With r2SCAN, we obtain for Y2Pd4Pt2B (space group I4/mmm) a states at the Fermi level per eV per atom of its element (Y 4d) of 0.25, a states at the Fermi level per eV per atom of its element (Pd 4d) of 0.33, a states at the Fermi level per eV per atom of its element (Pt 5d) of 0.32 and a states at the Fermi level per eV per atom of its element (B 2p) of 0.72.